First-principles data

[rev-vdW-DF2] rhombohedral CoNi2Al4 (R-3m, #166), (0001) face, film 19.4 angstroms in thickness: work function = 4.38 eV
[HSEsol] tetragonal Ru2CoNi2Al5 (P4mm, #99), (110) face, film 6.2 angstroms in thickness: work function = 4.95 eV
[r²SCAN+rVV10] rhombohedral MgScS2 (R-3m, #166), (11-20) face, film 9.0 angstroms in thickness: work function = 3.03 eV
[rev-vdW-DF2] hexagonal HfPdAs (P-62m, #189), (10-10) face, film 17.2 angstroms in thickness: work function = 3.97 eV